reaction MoCl(CO)$_4$(g) → MoCl(CO)$_3$(g) + CO(g) by r2SCAN-D4//ωB97X-D3(BJ) (remark: not checked against measurements) -> bond dissociation energy at 0 K 1.17 eV
dissociation of adsorbed CH$_3$C(CH$_2$)NH$_2$ into CH$_2$C(CH$_2$)NH$_2$* and H* on Si-terminated NiSi$_2$(111) by harmonic transition-state theory on RPBE//rev-vdW-DF2 -> log10 of the forward rate constant in s⁻¹ (200 °C) 7.0, log10 of the forward rate constant in s⁻¹ (300 °C) 7.9, log10 of the forward rate constant in s⁻¹ (400 °C) 8.6, log10 of the backward rate constant in s⁻¹ (300 °C, per site at unit coverages) 7.5, log10 of the reaction probability per collision from the gas (300 °C) -6.7
amorphous SiO2 with 4.1 OH per nm², reaction OH* + phenol → OPh* + H2O, 1.45 nm² cell, gas at 10 Pa by transition-state theory on rev-vdW-DF2//r2SCAN+rVV10 (remark: this method missed its lab check on sticking probabilities; one patch of a glass that a learned potential made; the slab has a lower form) -> log10 of the reverse rate constant in s⁻¹ (250 °C) 3.7, log10 of the reaction probability per collision (250 °C) -8.5
clean NiSi(010) slab (Miller indices referred to the Pnma cell with b shortest), F atom (bonded to Si of the surface) of adsorbed atomic F, coverage = 0.89/nm2 by PBEsol ΔSCF on r2SCAN+rVV10 geometries (remark: not checked against measurements; the thin slab distorts; the surface is metastable, as it has a lower form) -> core-level F 1s binding-energy shift (relative to F bonded to H in gaseous HF, after adding the adsorbate-free surface's work function) -4.48 eV
Nb [Im-3m], in shear on (001) along [100], other stresses relaxed by r²SCAN (remark: the structure may change to another form before the highest stress) -> strain energy (at 17.5% shear strain) 36.8 meV/atom, strain energy (at 21% shear strain) 65.3 meV/atom, strain energy (at 24.5% shear strain) 104.1 meV/atom, strain energy (at 28% shear strain) 154.3 meV/atom, strain energy (at 29.8% shear strain) 184.1 meV/atom
gaseous NbF4(NHMe), name: tetrafluoro(methylamido)niobium by binary-encounter-Bethe (BEB) theory on Hartree-Fock orbitals with an ωB97M-V threshold (remark: not checked against measurements; Hartree-Fock's electronic state may differ from DFT's) -> total electron-impact ionization cross section at 12 eV 0.166 Å², total electron-impact ionization cross section at 15 eV 0.486 Å², total electron-impact ionization cross section at 20 eV 1.75 Å², total electron-impact ionization cross section at 30 eV 5.36 Å², total electron-impact ionization cross section at 50 eV 9.18 Å², total electron-impact ionization cross section at 70 eV 10.8 Å²
sapphire (Al$_2$O$_3$), substitutional Re on the Al site, +1 charge state with 3 unpaired e⁻ by r²SCAN -> displacement of Re from the lattice site 0.03 Å
Si(001)-(2×1)-Cl surface with SB steps (rebonded), reaction H(g) + Cl* → HCl(g) (abstraction by a radical) at a surface Si atom that is rebonded to a step, lateral cell area of 4.73 nm² by transition-state theory on HSE06-D3(BJ)//r2SCAN+rVV10 with a CCSD(T) cluster correction (remark: r2SCAN+rVV10 missed its lab check on barriers) -> log10 of the rate of crossing the barrier in s⁻¹ (from the gas at 1 Torr, per free site, 400 °C) 2.1, log10 of the rate of crossing the barrier in s⁻¹ (from the gas at 1 Torr, per free site, 600 °C) 3.0, log10 of the rate of crossing the barrier in s⁻¹ (from the gas at 1 Torr, per free site, 800 °C) 3.6, log10 of the rate of crossing the barrier in s⁻¹ (from the gas at 1 Torr, per free site, 1000 °C) 4.0
zirconium nitride (ZrN) [Fm$\bar{3}$m], stretched along [100], otherwise unconstrained by GGA-PBEsol -> true tensile stress (at 1% tensile strain) 5.01 GPa, true tensile stress (at 2.5% tensile strain) 11.6 GPa, true tensile stress (at 5% tensile strain) 20.5 GPa, true tensile stress (at 7.5% tensile strain) 26.8 GPa
amorphous In$_2$O$_3$ with one O atom replaced by N, O site with original O–In bond lengths of 2.17, 2.18, 2.29 and 2.37 Å, E$_F$ at the CBM, referenced to ½N$_2$ and ½O$_2$ by HISS (remark: a learned potential made the glass; not checked against measurements, and a related check on crystals missed; one site in one model) -> formation energy (charge +1) 5.10 eV, formation energy (charge -1) 4.67 eV
the first transition state in the aqueous cleavage of the B-N bond of B(OH)2-NHSiH3 (a cluster model of SiBN) by water (helped by H3PO4), 3 further explicit waters, etchant at 1 mol/L, associative path; at this point: B-O forms by ωB97M-V/SMD//B3LYP-D4 -> B-N Wiberg bond order (bond to the leaving group) 0.71, intrinsic atomic orbital charge on the central B 0.88 e, intrinsic atomic orbital charge on the leaving N -0.86 e, B-O Wiberg bond order (forming bond) 0.26
beta-Si$_3$N$_4$, Si self-interstitial, spin state with total moment 1 μB for defect charge -3 and 0 μB for defect charge -4, metastable form of the defect at charge -3 by HSE (remark: an unsure charge correction; such energies were too low in their lab check) -> vertical photoionization energy (electron release from charge -4) 1.86 eV, vertical emission energy if radiative (hole capture at charge -4) 3.91 eV